SnO (F-43m, cubic) was studied in LDA, where its energy per atom referenced to the Cmc21 structure equals 401.2 meV per atom.